DFT results

According to HSE06 ΔSCF on r2SCAN+rVV10 geometries, an S atom (in F3S; bonded to 3 F, and to O of the surface) of reacted SF4 (split into F3S (on O and Zr) and F (on Zr)) on clean monoclinic ZrO2(-111) slab (surface coverage 0.75 nm⁻²) (remark: its lab check passed, but had no case like this; other products may be lower; less sure, as electrons probably drifted into a level that the hole pulls down) has a S 2p3/2 binding energy (referenced to the vacuum level of the adsorbate-free surface, calibrated to one measured line) of 174.96 eV.